Computed values

| compound | space group | functional | result |
|---|---|---|---|
| Ag6ZnGa | P-6m2, #187 | PBEsol | ΔHf -0.04 eV/atom |
| MoAg2 | Immm, #71 | r2SCAN | mass per unit volume 10.37 g/cc; avg. NN distance rNN 2.677 Å; a 2.677 Å; b-axis length 4.345 Å; unit cell dimension c 8.584 Å; average distance from the Ag site to its 12 nearest neighbors 2.874 Å |